First-principles data

Within r2SCAN+rVV10 shifted to the HSE06 gap, C24H32N2O4 (P-1) is found to have an absorption coefficient at 589 nm from direct transitions of 17 per μm.
Within r²SCAN, AuMgF6 (R-3) is found to have an electric field gradient (EFG) V_zz at gold nuclei of -29.7 ×10²¹ V/m² and an electric field gradient asymmetry η at the gold nucleus of 0.01.